Formula, System, Method, Remark, Adsorption energy before reaction (negative if bound) [eV], Reaction energy (from the separated reactants to the separated products) [eV], "Reaction energy (from the separated reactants to the adsorbed products, before desorption) [eV]"
F-covered amorphous SiO2 (4.1 F atoms/nm²), "etch step (*O)SiF3 + CF3(g) → *OCF3 + SiF3(g) (CF3• breaking the last Si-O back bond, from the O side; once the site has reacted with 1 HF), at a site where one Si atom starts bonded to F at 1.56, F at 1.56, F at 1.57, O at 1.60 Å, 1.45 nm² cell", r2SCAN+rVV10, "not checked against measurements; one patch of a glass that a learned potential made; one site of one small amorphous model; the surface is metastable, as it has a lower form", -0.23, 1.46, 1.62